Calculated properties

Calculations on Fe3Co2Ni7 [Pmmm] with PBEsol yield a near-Fermi-level density of states (DOS, window half-width ≈ 0.4 eV) of 0.831 states/eV per atom, a spin polarization around the Fermi energy of -50.19 % and a highest spin magnetic moment among all atomic sites of 2.719 μB. With r²SCAN-L, we obtain for hexagonal Ta3W3SiGe2 [P-6, No. 174] a near-Fermi-level density of states (DOS, window half-width ≈ 0.4 eV) of 0.404 states/eV per atom and an energy of mixing ΔE_mix (reference states: TaWSi and TaWGe, both in space group P-62m) of 19.20 meV atom⁻¹. Calculations on a Si_In center (site 2 of 2) in tetragonal AuAg15In4 intermetallic [P4/mmm, No. 123] (1 of 8 replaced) with v2-sregTM yield a near-Fermi-level density of states (DOS, window half-width ≈ 0.4 eV) of 0.304 states/eV per atom. With BEEF-vdW, we obtain for a P_N center in tetragonal CrNbCN [P4/mmm, No. 123] (1 of 8 replaced) a near-Fermi-level density of states (DOS, window half-width ≈ 0.4 eV) of 0.410 states/eV per atom, a cell spin magnetic moment of 0.000 μB and a highest spin magnetic moment among all atomic sites of 2.537 μB. With r²SCAN, we obtain for a Ni_Pd center (next to 2 Bi, 2 Mn and 8 Pd) in tetragonal MnPd6Bi intermetallic [P4/mmm, No. 123] (1 of 24 replaced) a near-Fermi-level density of states (DOS, window half-width ≈ 0.4 eV) of 0.562 states/eV per atom, a spin polarization around the Fermi energy of -10.54 %, a cell spin magnetic moment of 20.54 μB and a highest spin magnetic moment among all atomic sites of 4.334 μB. With vdW-DF, we obtain for a neutral Ti-on-Ag antisite in Ti2AgAl3 [P3m1] (24-atom cell) a near-Fermi-level density of states (DOS, window half-width ≈ 0.4 eV) of 0.793 states/eV per atom. With HSE06, we obtain for orthorhombic strontium palladium copper germanide (Sr2Pd4CuGe3) [C222, No. 21] a near-Fermi-level density of states (DOS, window half-width ≈ 0.4 eV) of 0.421 states/eV per atom. With r²SCAN, we obtain for orthorhombic Mn2NiPd9Ga2 intermetallic [Cmmm, No. 65] (intermediate pair) a near-Fermi-level density of states (DOS, window half-width ≈ 0.4 eV) of 0.494 states/eV per atom, a spin polarization around the Fermi energy of -33.88 % and a highest spin magnetic moment among all atomic sites of 4.236 μB. With LDA, we obtain for a Va_Nb (q = 0) center in rhombohedral Nb2V3Al intermetallic [R-3m, No. 166] (24-atom supercell) a near-Fermi-level density of states (DOS, window half-width ≈ 0.4 eV) of 1.111 states/eV per atom. Calculations on an Ag_Te (q = 0) center (next to 4 Ni) in tetragonal silver nickel telluride (AgNi5Te8) [I-4m2, No. 119] (28-atom supercell) with HSE06 yield a near-Fermi-level density of states (DOS, window half-width ≈ 0.4 eV) of 0.416 states/eV per atom. Calculations on a neutral Nb vacancy (site 2 of 3) in Nb5W2 [I4/mmm] (35-atom cell) with PBEsol yield a near-Fermi-level density of states (DOS, window half-width ≈ 0.4 eV) of 1.002 states/eV per atom. Calculations on tetragonal niobium oxide (Nb4O5) [P4_2/nmc, No. 137] with BLYP yield a near-Fermi-level density of states (DOS, window half-width ≈ 0.4 eV) of 0.334 states/eV per atom. Calculations on hexagonal BaCuSn intermetallic [P-6m2, No. 187] with PBEsol yield a near-Fermi-level density of states (DOS, window half-width ≈ 0.4 eV) of 0.731 states/eV per atom. With vdW-DF3-opt2, we obtain for tetragonal Ta4FeCo intermetallic [I422, No. 97] a near-Fermi-level density of states (DOS, window half-width ≈ 0.4 eV) of 1.038 states/eV per atom. With HSE06, we obtain for tetragonal WPt6In intermetallic [P4/mmm, No. 123] a near-Fermi-level density of states (DOS, window half-width ≈ 0.4 eV) of 0.478 states/eV per atom. Calculations on a Bi_Sn center (site 1 of 3) in orthorhombic tin germanide (Sn3Ge5) [Pmm2, No. 25] (1 of 12 replaced) with r²SCAN yield a near-Fermi-level density of states (DOS, window half-width ≈ 0.4 eV) of 0.168 states/eV per atom.